Calculated properties

At the r²SCAN+rVV10 level, a surface O atom (bonded to Ga, and to Si of the adsorbate; 0.2 Å above the adsorbate-free surface's top heavy atom) beside reacted SiH4 (split into SiH3 (on O) and H (on Ga)) on bare amorphous InGaZnO4 (coverage 0.86 per nm²) (remark: one small patch, and a learned potential made the glass; other products may be lower) shows an oxygen–gallium bond length of 1.79 Å and an O–Si bond length to the adsorbate of 1.64 Å.